{"formula": "(0001) intermetallic Pt5Ga surface", "sg": "No. 189", "xc": "DFT (r2SCAN)", "surface energy [J/m2]": 1.43}
{"formula": "(0001) intermetallic Li2Ac3Rh7 surface", "sg": "No. 166", "xc": "DFT (r2SCAN)", "surface energy [J/m2]": 1.07}
{"formula": "(111) Cu3Au-type Pt3In surface", "xc": "DFT-PBE", "surface energy [J/m2]": 1.23}
{"formula": "MgGaCl3 (magnesium gallium chloride)", "sg": "No. 148", "case": "(0001)-oriented surface", "xc": "r²SCAN+rVV10", "surface energy [J/m2]": 0.10}
{"formula": "Sc4HgSi4 (scandium mercury silicide)", "sg": "No. 59", "case": "(001)-oriented surface", "xc": "DFT (r2SCAN)", "surface energy [J/m2]": 0.62}
{"formula": "ZrSeS", "sg": "P2/m", "case": "(101) surface", "xc": "r²SCAN+rVV10", "surface energy [J/m2]": 0.26}
{"formula": "KPtSb (potassium platinum antimonide)", "sg": "No. 194", "case": "(0001)-oriented surface, same orientation, cut at a different position", "xc": "DFT-PBE", "surface energy [J/m2]": 0.46}
{"formula": "boron fluoride oxide (BOF)", "sg": "No. 45", "case": "(010)-oriented surface", "xc": "r²SCAN+D4", "surface energy [J/m2]": 0.08}
{"formula": "(211) CsCl-type MgPd surface", "sg": "No. 221", "xc": "DFT (r2SCAN)", "surface energy [J/m2]": 1.37}
{"formula": "CsTa3SnSb4", "sg": "P6/mmm", "case": "(0001) surface, another cut", "xc": "r²SCAN+rVV10", "surface energy [J/m2]": 0.33}
{"formula": "NiPtGe (nickel platinum germanide)", "sg": "No. 129", "case": "(112)-oriented surface, NSP calculation", "xc": "DFT (r2SCAN)", "surface energy [J/m2]": 1.44}
{"formula": "(0001) intermetallic CsPt2Cd surface", "sg": "No. 194", "xc": "DFT-PBE", "surface energy [J/m2]": 0.27}
{"formula": "thorium monosilicide (ThSi)", "sg": "No. 63", "case": "(131)-oriented surface", "xc": "DFT-PBE", "surface energy [J/m2]": 1.26}
{"formula": "cubic antiperovskite Ba3SbN", "sg": "Pm-3m", "case": "(110) surface", "xc": "DFT-PBE", "surface energy [J/m2]": 0.35}
{"formula": "Cs2SnO2 (cesium tin oxide)", "sg": "No. 14", "case": "(110)-oriented surface", "xc": "r²SCAN+rVV10", "surface energy [J/m2]": 0.39}
{"formula": "LaAl2Ge2 (lanthanum aluminum germanide)", "sg": "No. 139", "case": "(001)-oriented surface", "xc": "DFT-PBE", "surface energy [J/m2]": 0.60}